Simulation summary

A surface W atom (bonded to 10 W, and to F of the adsorbate; level with the adsorbate-free surface's top heavy atom; one of 2 alike) beside reacted hexafluorobutadiene (split into 3 × F (on W) and C4F3 (on W)) on adsorbate-free W(110) (coverage 0.88 per nm²) was studied in RPBE ΔSCF on r²SCAN+rVV10 geometries (remark: its lab check passed, but had no case like this; other products may be lower), where its core-level W 4f7/2 binding energy (from the Fermi level, calibrated to one measured line) equals 31.35 eV and its core-level W 4f7/2 binding-energy shift (relative to the substrate's own line) equals -0.04 eV.